DFT results

Task: estimate the r²SCAN+rVV10 result for cubic PaN(100) deposited on cubic MgAl$_{2}$O$_{4}$(100).
Answer: d$_{min}$ (film–substrate) 2.14 angstrom